DFT results

According to PBE, a (1 1 0) slab of Mo4Ti3 in C2/m (8.5-Å-thick slab) has an E_vac − E_F of 4.32 eV.

According to PBE, Hf substituting for Ti (site 4 of 4) in Ti6TaVC4 in Cm (1 in 12) has a unit cell dimension a of 10.54 Å, a unit cell dimension b of 6.089 Å, a lattice constant c of 6.110 Å, a mean dopant-site bond length (CN = 3) of 2.235 Å and a volume change per atom of 1.732 %.

According to r²SCAN, Pt4SSe4Te3 in Pm has a mean density of states in a window of roughly ±0.4 eV centred on E_F of 0.460 states/eV per atom.

At the PBE level, Sn substituting for Bi (site 1 of 3) in a sheet of Bi3SbSe3Te3 (1 in 6) (remark: doubtful) shows an E_vac − E_F of 5.34 eV.

According to LDA, a neutral Sb vacancy in Li3Sb in Fm-3m (32-atom cell, Sb-rich) has a defect formation energy of 3.84 eV.

At the PBEsol level, Al7Ga2P3As6 in Cm shows a formation energy per atom of -0.44 eV atom⁻¹.

At the Stillinger-Weber (force field) level, a (0 1 0) slab of ZnCd2S2Se in Imm2 (12.1-Å-thick slab) shows a surface energy γ of 0.93 J/m^2.

At the HSE06@PBE level, a (11-20) slab of zinc silicon nitride (ZnSiN2) in P3m1 (10.7-Å-thick slab) shows an E_vac − E_VBM of 6.06 eV.

According to PBE, Si_As (next to 1 Al and 3 Ga) in AlGa3As4 in Amm2 (Si doping level: 12.5%) has a unit cell dimension a of 4.068 Å, a unit cell dimension b of 8.142 Å, a lattice constant c of 11.51 Å, a mean dopant-site bond length (CN = 4) of 2.434 Å and a volume change per atom of -0.259 %.

According to PBEsol, a neutral H interstitial in InGa2P3 in I-4m2 (30-atom cell, from the pure elements) has a defect formation energy of 1.72 eV.

According to TPSS, WSiC2 in P3m1 has a mean density of states in a window of roughly ±0.4 eV centred on E_F of 0.323 states/eV per atom.

According to r²SCAN, PtZrSi2 in Pmn21 has a formation energy per atom of -0.73 eV atom⁻¹.

At the PBE level, a (0001) slab of Ni9PtFe2 in P-3m1 (12.4-Å-thick slab) shows a mean density of states in a window of roughly ±0.2 eV centred on E_F of 1.150 states/eV per atom, a degree of spin polarisation around E_F of -70.58 % and a largest local spin magnetic moment μ_spin of 3.064 Bohr magnetons.

According to RPBE, Hf substituting for W in TaWN2 in Pmm2 (under +1% of biaxial strain in the (010) plane ({11-20} on the underlying hexagonal axes), 25% Hf) has a mean density of states in a window of roughly ±0.4 eV centred on E_F of 0.267 states/eV per atom.

According to PET-OMat-S (machine-learned potential), neutral Va_N (site 2 of 3) in Zr2Hf3N5 in R-3m (30-atom supercell, referenced to the pure elements) has a defect formation energy of 3.40 eV.

At the r²SCAN level, a (11-20) slab of alpha-germanium(II) telluride in R3m (4.2-Å-thick slab) shows an E_vac − E_VBM of 4.76 eV.

At the revPBE+D3 level, a 2D sheet of Bi2Te2Se in R-3m (3L) shows an electron affinity of 4.57 eV.

At the PET-OMat-S (machine-learned potential) level, RuMo3Si4 in P-6m2 shows a Debye temperature derived from elastic moduli of 497.6 K.

At the PBE+D3 level, Te substituting for S in Bi4SeS in P-3m1 (1 in 6) (remark: doubtful: it includes the strain energy of another functional's geometry) shows a ΔE_sub of 0.28 eV.

At the r2SCAN+SOC level, Ti4HgPbC2 in P-6m2 shows a mean density of states in a window of roughly ±0.4 eV centred on E_F of 0.445 states/eV per atom.

According to LDA, Si_B (site 1 of 5) in Al3B5As8 in Cm (Si doping level: 20%) has a mean density of states in a window of roughly ±0.4 eV centred on E_F of 0.154 states/eV per atom.

At the r2SCAN+D3(BJ) level, a 2D sheet of InBi2SbTe6 in Pm (2L) shows a nearest-neighbor distance averaged over all atoms of 3.001 Å, a vertical distance between the top and bottom atoms of 17.81 Å and an average spacing between adjacent layers of 10.38 Å.

At the PBEsol level, the (10-10) surface of CoCu in P-3m1 (6.5 Å film) shows a mean density of states in a window of roughly ±0.2 eV centred on E_F of 0.808 states/eV per atom, a degree of spin polarisation around E_F of -58.40 % and a largest local spin magnetic moment μ_spin of 1.734 Bohr magnetons.

According to PBEsol, P_Te (site 3 of 6) in a sheet of BiSb3Te6 (sublattice concentration 1/18) has a ΔE_sub of 0.86 eV.

At the PBE level, a (0 0 1) slab of titanium(IV) oxide (TiO2) in Pnma (18.1-Å-thick slab) shows an electron affinity of 4.08 eV. As measured, TiO2 (phase not stated) has an electron affinity of 4.1 eV.

According to PBEsol, a (0 0 1) slab of GaMn in P213 (4.7-Å-thick slab) has a nearest-neighbor distance averaged over all atoms of 2.454 Å, a film thickness measured between the outermost atomic centers of 3.176 Å and a closest atom–atom distance of 2.454 Å.

According to PBE, a (1 1 0) slab of NiCoFe2 in P4/mmm (3.6-Å-thick slab) has a net magnetic moment μ of 2.07 μB/atom.

At the PBE level, Li4I3Cl in Pm-3m shows a Debye temperature derived from elastic moduli of 213.9 K.

At the HSEsol level, Na4RbCsB2O6 in Pmm2 shows a computed band-gap energy of 4.60 eV.

At the PBE level, a (10-10) slab of 2H-carborundum in P63mc (H-capped slab of thickness 13.4 Å) shows an E_vac − E_VBM of 4.93 eV.

According to PBEsol, a (1 1 0) slab of γ-copper monobromide in F-43m (15.8-Å-thick slab) has an electron affinity of 4.24 eV.

According to PBE, Lu4P2S3 in P-6m2 has a unit cell dimension a of 8.060 Å and a lattice constant c of 3.736 Å.